Computed values

fcc Rh(110) surface with one O adatom per surface cell, surface cell area 123 Å² by LAK + Boltzmann transport (remark: the same calculation in r2SCAN missed its lab check) -> drift-momentum loss fraction 1 − p on electron scattering (specular = 0) 0.610, one surface's contribution to (ρ − ρ_0)d in a thick film, averaged over all current directions 3.62 μΩ cm nm, (ρ − ρ_bulk)·d per surface of a thick film, current parallel to [1-10] 3.07 μΩ cm nm, (ρ − ρ_bulk)·d per surface of a thick film, current parallel to [001] 4.18 μΩ cm nm, diffuse-scattering cross-section of a single defect 10.6 Å², Δ(ρt)/n_d with n_d in nm⁻² (clean surface as reference) 0.63 μΩ cm nm
Al-terminated θ-CuAl2(110) with 8.0 C atoms per nm², deposited at random and annealed, mean of 2 samples, cut with its top layer 1.35 Å above the next (Al) layer, termination variant 1, 163 Å² surface cell by PBEsol + Boltzmann transport (remark: the same calculation in r2SCAN missed its lab check on pure metals) -> drift-momentum loss fraction 1 − p on electron scattering (specular = 0) 0.903, one surface's contribution to (ρ − ρ_0)d in a thick film, averaged over all current directions 11.28 μΩ cm nm, (ρ − ρ_bulk)·d per surface of a thick film, current parallel to [001] 10.29 μΩ cm nm, (ρ − ρ_bulk)·d per surface of a thick film, current parallel to [1-10] 12.27 μΩ cm nm